Mo$_{10}$B$_5$C (Cmme) (dopant pair: middle) was studied in GGA-PBEsol, where its electronic density of states near the Fermi level (within about 0.4 eV) equals 0.541 states/eV per atom.

Au substituting for Ru (site 4 of 6) in MoRu6Co3 (P3m1) (4.17% Au) was studied in GGA-PBEsol, where its electronic density of states near the Fermi level (within about 0.4 eV) equals 1.063 states/eV per atom, its DOS spin polarization near E$_F$ equals -7.88 %, its net magnetic moment of the simulation cell (spin only) equals 14.45 μB and its maximum atom-resolved spin moment equals 1.447 μB.

ZrTi3V8N4 (I4mm) was studied in r²SCAN, where its electronic density of states near the Fermi level (within about 0.4 eV) equals 0.784 states/eV per atom and its E$_{mix}$ (ref. TiV$_2$N and ZrV$_2$N, both P4/nmm) equals 25.23 meV per atom.

Within LDA+U, Ta$_2$V$_3$W (R-3m) (remark: doubtful: the average over energy may be far from the value at the Fermi level itself, and can even change the other way) is found to have an electronic density of states near the Fermi level (within about 0.4 eV) of 0.763 states/eV per atom.